When PbCd3Se2Te2 (space group Amm2) is calculated with r²SCAN, the lowest optical phonon at the zone centre (negative if imaginary) is 20.50 cm⁻¹, the mean lattice thermal conductivity at 300 K is 1.182 W/(m K) and the mean lattice thermal conductivity at 300 K with a single isotope of each element is 1.186 W/(m K).

When Ti5Nb (space group Cmmm) is calculated with PET-OMat-S (machine-learned potential), the lowest optical phonon at the zone centre (negative if imaginary) is -33.67 cm⁻¹.

We ran PBEsol on Li2HgSiS3Se (space group Cm) and found that its lowest optical phonon at the zone centre (negative if imaginary) is 46.84 cm⁻¹, its mean electronic relative permittivity is 6.019 and its long-wavelength refractive index (mean over directions) is 2.453.

We ran PBEsol on InAu2AsS4 (space group P1) (at a pressure of 6 GPa) and found that its lowest optical phonon at the zone centre (negative if imaginary) is 44.07 cm⁻¹.